Formula, Space group, Functional, Shortest H–neighbor distance in the first coordination shell [Å], Distance from H to its farthest first-shell neighbor [Å]
C2H8IN, C2/m, r²SCAN+D3(BJ), 1.040, 1.088
C8H4N2S2, P21/c, r²SCAN+D3(BJ), 1.080, 1.082